tetragonal Ni5ZnSb (nickel zinc antimonide) (P4/mmm) / DFT-r2SCAN / resistivity times mean free path along worst axis: 22.9 ×10⁻¹⁶ Ω m²
tetragonal ordered FeRh2Ga0.5Al0.5 (P4/mmm) / DFT-r2SCAN / resistivity times mean free path along worst axis: 18.2 ×10⁻¹⁶ Ω m² / spin polarisation of current: 83 %
tetragonal intermetallic Co2FeGa (P4/mmm) / DFT-r2SCAN / resistivity times mean free path along worst axis: 326 ×10⁻¹⁶ Ω m²
monoclinic Fr6At2Br3 (C2/m) / r2SCAN+rVV10 / resistivity times mean free path along worst axis: 419 ×10⁻¹⁶ Ω m² / spin polarisation of current: -58 %
orthorhombic intermetallic Fe2CoNi3 (Cmmm) / DFT-r2SCAN / resistivity times mean free path along worst axis: 10.4 ×10⁻¹⁶ Ω m² / spin polarisation of current: 71 %
Mo2Mn4Zn3C3 (C2/c) / DFT-r2SCAN / resistivity times mean free path along worst axis: 275 ×10⁻¹⁶ Ω m²
tetragonal Mg2Ir5SiB2 (P4/mbm) / DFT-r2SCAN / resistivity times mean free path along worst axis: 38.1 ×10⁻¹⁶ Ω m²
Rh3PdSn2 (Pmc21) / DFT-r2SCAN / resistivity times mean free path along worst axis: 30.9 ×10⁻¹⁶ Ω m²
monoclinic Lu2Os2Si2C (C2/m) / DFT-r2SCAN / resistivity times mean free path along worst axis: 32.8 ×10⁻¹⁶ Ω m²
rhombohedral intermetallic Ca2Ni7 (R-3m) / DFT-r2SCAN / resistivity times mean free path along worst axis: 23.0 ×10⁻¹⁶ Ω m² / spin polarisation of current: 18 %
tetragonal intermetallic Ni5Zn2Ga (I4/mmm) / DFT-r2SCAN / resistivity times mean free path along worst axis: 13.6 ×10⁻¹⁶ Ω m²
monoclinic Rb2Tl2RhO6 (rubidium thallium rhodium oxide) (C2/m) / DFT-r2SCAN / resistivity times mean free path along worst axis: 978 ×10⁻¹⁶ Ω m² / spin polarisation of current: -100 %